Calculated properties

| crystal | symmetry | system | functional | remark | result |
|---|---|---|---|---|---|
| yttrium and titanium co-doped monoclinic Hf0.5Zr0.5O2 (P21/c) on 6.25% and 3.12% of cation sites respectively, with 1.56% of O sites vacant for charge compensation | - | fully relaxed, single Zr15Hf14Y2TiO63 SQS | r2SCAN | not checked against measurements | tr(ε∞)/3 4.67 |
| interstitial oxygen in amorphous indium gallium zinc oxide (In:Ga:Zn = 1:2:1) | - | at a site where it rests at charge 0 as a peroxide ion, with O bonded to Ga at 1.97 Å, Zn at 2.06 Å, and O bonded to In at 2.15 Å, In at 2.16 Å, Fermi level at the conduction band minimum, against ½O2 | r2SCAN | a learned potential made the glass; not checked against measurements, and a related check on crystals missed; one site in one model | formation energy at charge 0 0.59 eV; formation energy at charge -2 -0.72 eV |
| HCl-covered hydroxylated monoclinic HfO2(-111) (terminal OH 2.3 nm⁻², bridging OH 2.3 nm⁻², HCl 1.5 nm⁻²) | - | 1.31 nm^2 surface supercell | HSE06//r2SCAN+rVV10 | - | vacuum potential energy step change from the unmodified surface, relative to the deep-slab potential 0.35 eV |
| rhombohedral GaInZnO4 | R3m, No. 160 | substitutional titanium impurity at the zinc site (Ti_Zn), modeled as ordered, 1 x 10^20 defects per cm^3 of charge +2, ignoring phonon scattering by free carriers, mean over all directions | HSE06 (partly with r2SCAN force constants) + T-matrix and Boltzmann transport | the same calculation in r2SCAN missed its lab check on dopants that give free carriers; the defect's scattering is probably a little low; the real, disordered material conducts heat much less well; probably a little high, from the phonon mesh | suppression of the phonon thermal conductivity at 300 K 15 %; increase in thermal resistivity at 300 K 6.9 m K/kW |
| the gas-phase dissociation Ta(OEt)4⁻ → Ta(OEt)3 + OEt⁻ | - | - | ωB97M-V//ωB97X-D3(BJ) | not checked against measurements | ΔE of dissociation at 0 K 2.95 eV |
| bare Ru(0001) | - | reaction Ru(EtCp)(NC4H4) → C11H12NRu* + H* (by C-H scission; Ru(EtCp)(NC4H4) = (ethylcyclopentadienyl)(pyrrolyl)ruthenium) at a full inhibitor layer of bis(dimethylamino)dimethylsilane (bound by SiMe2(NMe2)2 → SiC6H17N2* + ½ H2; 1.9 per nm²), 1.57 nm² cell | r2SCAN+rVV10 | an unconfirmed saddle | transition-state Bader charge of the reacting Ru atom 0.09 e; transition-state Bader charge of the reacting C atom 0.17 e; transition-state Bader charge of the reacting H atom -0.05 e |
| Mo on the Si site at the (114)[1-10] symmetric tilt grain boundary in C11b MoSi2 | - | Γ = 1/0.81 nm⁻² (antisite atoms) | RPBE | not checked against measurements; the fracture surfaces are metastable | embrittling potency per antisite atom in the Rice-Wang model, in the sign convention negative = embrittler and positive = cohesion enhancer, for the most stable site on either fracture surface 0.61 eV |
| bond cleavage in Mo(NH2)(OH)* yielding MoO(NH2)* and H* on the Mo/N-terminated (001) facet of β-phase Mo2N | - | - | r2SCAN+rVV10//rev-vdW-DF2 | this method puts whole depositions too far uphill; the program warned about an electronic state | ΔE_rxn (species adsorbed separately) -0.79 eV |
| free-standing monolayer BiOCl | - | - | r2SCAN+rVV10 | - | computed band gap energy 3.20 eV |
| tetragonal (P42/nmc) ZrO2 with Ge on 12.5% of the cation sites | - | stress-free, one quasi-random Zr28Ge4O64 cell | r2SCAN+rVV10 | not checked against measurements; the tetragonal cell is distorted, and is tetragonal only on average | smallest pseudocubic lattice constant 5.036 Å; intermediate axis length of the pseudocubic unit cell 5.056 Å; longest pseudocubic lattice parameter 5.238 Å |
| the reaction cyclo[CH(SiH3)CHCHCHCH]* → cyclo[CH(SiH2)CHCHCHCH]* + H* on Ni-terminated δ-Ni2Si(100) (axes b < a < c) | - | - | harmonic transition-state theory on optB88-vdW//rev-vdW-DF2 | the same calculation in rev-vdW-DF2 missed its lab check on barriers; it probably has a faster way to split | base-10 logarithm of the forward reaction rate constant in s⁻¹ at 200 °C 13.0; base-10 logarithm of the forward reaction rate constant in s⁻¹ at 300 °C 13.0; base-10 logarithm of the forward reaction rate constant in s⁻¹ at 400 °C 13.0; 300 °C reverse rate constant per site at unit coverages, log10(k/s⁻¹) 12.5; log10 of the reactive sticking probability at 300 °C 0.0 |
| HF attack on Ge(OH)3-Cl with Ge–Cl cleavage in water | - | 3 additional explicit water molecules, 1 M etchant, associative mechanism | ωB97M-V/SMD//B3LYP-D4 | this method missed its lab check | ΔG of the reactant complex vs. separated reactants (25 °C) 18.7 kJ mol⁻¹; first transition-state free energy with respect to infinitely separated reactants (germanium–fluorine bond formation and hydrogen transfer, 25 °C) 32.8 kJ mol⁻¹; Gibbs free energy of the first intermediate (adduct) relative to the separated reactants at 25 °C 9.1 kJ mol⁻¹; Gibbs free energy of the second transition state (H transfer) relative to the separated reactants at 25 °C 12.3 kJ mol⁻¹; relative Gibbs energy of the adduct INT2 (25 °C, separated reactants as zero) 5.3 kJ mol⁻¹; relative Gibbs energy of the post-reaction complex (25 °C, separated reactants as zero) 17.8 kJ mol⁻¹ |
| hexagonal GaN | - | gallium-vacancy-assisted migration of gallium-site beryllium, path: the lowest for long-range travel within one plane, charge -4 | r2SCAN | the pair may not be bound; not checked against measurements | diffusion energy barrier 1.94 eV |
| 4H-SiC(0001) with all other sites capped by H | - | reaction PH2* → PH* + H* (decomposition of an adsorbed fragment; the group's H moves to a surface Si atom that is two bonds from its site) at two neighbouring top atoms (Si-PH2 and bare Si), periodic surface cell, 0.98 nm² | r2SCAN+rVV10 | not checked against measurements | reaction energy -0.32 eV |
| bare Mo(110) | - | reaction [S]* + Mo(CO)6 → [S]Mo(CO)5* + CO at a full inhibitor layer of hexanethiol (bound by HexSH → C6H13* + S* + ½ H2; 2.6 per nm²), 1.54 nm² cell, gas at 10 Pa | transition-state theory on rev-vdW-DF2//r2SCAN+rVV10 | not checked against measurements; an unconfirmed saddle; the separated products may be too high; with estimated vibrations | log10 of net reaction events per site per second at 150 °C, disregarding competing reactions -8.6; log10 of net reaction events per site per second at 250 °C, disregarding competing reactions -7.4; log10 of net reaction events per site per second at 350 °C, disregarding competing reactions -6.5 |
| wurtzite AlN co-doped with Ca (12.5% of cation sites) and Ge (12.5% of cation sites) | - | fully relaxed, single Al36Ca6Ge6N48 SQS | HSE06 | this method missed its lab check | computed band-gap energy (counting any defect levels) 3.1 eV |